{"formula": "BaPtN", "sg": "P42/mmc", "xc": "MACE-MPA-0 (machine-learned potential)", "E_f [eV atom⁻¹]": -0.6}
{"formula": "CsScS2", "sg": "C2/c", "xc": "r2SCAN+SOC", "E_f [eV atom⁻¹]": -1.9}
{"formula": "NbPd6Ga", "sg": "P4/mmm", "xc": "MACE-MPA-0 (machine-learned potential)", "E_f [eV atom⁻¹]": -0.5}
{"formula": "NiCu2Al", "sg": "F-43m", "xc": "DFT-PBEsol", "E_f [eV atom⁻¹]": -0.3}
{"formula": "NaCd2GaSe3S", "sg": "Cm", "xc": "MACE-MPA-0+D3(BJ) (machine-learned potential)", "E_f [eV atom⁻¹]": -0.8}
{"formula": "elpasolite NaK2AlF6", "xc": "WC", "E_f [eV atom⁻¹]": -3.2}
{"formula": "TiNb2CN2", "sg": "Amm2", "xc": "DFT-PBEsol", "E_f [eV atom⁻¹]": -1.0}
{"formula": "WCu3", "sg": "P63/mmc", "xc": "r2SCAN+SOC", "E_f [eV atom⁻¹]": 0.5}
{"formula": "Mo3TiV2C6", "sg": "P3m1", "xc": "vdW-DF-C09", "remark": "doubtful: it includes the strain energy of another functional's geometry", "E_f [eV atom⁻¹]": -0.4}
{"formula": "GaAlO3", "sg": "P21/m", "xc": "TPSS", "remark": "doubtful: it includes the strain energy of another functional's geometry", "E_f [eV atom⁻¹]": -2.5}
{"formula": "Ge2HfO4", "sg": "P42/mbc", "xc": "DFT-r2SCAN", "E_f [eV atom⁻¹]": -2.2}
{"formula": "RbLi2BiBr3Cl3", "sg": "P1", "xc": "DFT-PBEsol", "E_f [eV atom⁻¹]": -1.5}
{"formula": "Ti3InN", "sg": "Pm-3m", "xc": "DFT-PBEsol", "E_f [eV atom⁻¹]": -1.0}
{"formula": "ZrAgZn", "sg": "P-6m2", "xc": "DFT-r2SCAN", "E_f [eV atom⁻¹]": -0.2}
{"formula": "Hf2SiGeO8", "sg": "I-4m2", "xc": "mBEEF", "E_f [eV atom⁻¹]": -3.2}
{"formula": "In4P3Sb", "sg": "I-42m", "xc": "PET-OMat-S (machine-learned potential)", "E_f [eV atom⁻¹]": -0.2}
{"formula": "Ti3Cu4Sn2", "sg": "P-62m", "xc": "vdW-DF3-opt1", "E_f [eV atom⁻¹]": -0.2}
{"formula": "IrCoSi2", "sg": "P21", "xc": "mBEEF", "remark": "doubtful: it includes the strain energy of another functional's geometry", "E_f [eV atom⁻¹]": -0.5}
{"formula": "La2Ag", "sg": "I4/mmm", "xc": "r2SCAN+D4", "E_f [eV atom⁻¹]": -0.1}
{"formula": "HfZrN2O", "sg": "I4mm", "xc": "BEEF-vdW", "E_f [eV atom⁻¹]": -2.2}
{"formula": "Cr2MoRh6Pt3", "sg": "C2/m", "xc": "BLYP", "remark": "doubtful: it includes the strain energy of another functional's geometry", "E_f [eV atom⁻¹]": -0.2}
{"formula": "MgLaAgAu", "sg": "R3m", "xc": "DFT-PBEsol", "E_f [eV atom⁻¹]": -0.5}
{"formula": "SrZnO2", "sg": "Pnma", "xc": "SevenNet-0+D3(BJ) (machine-learned potential)", "E_f [eV atom⁻¹]": -2.2}
{"formula": "Ni5GeAl", "sg": "P4/mmm", "xc": "AM05", "E_f [eV atom⁻¹]": -0.2}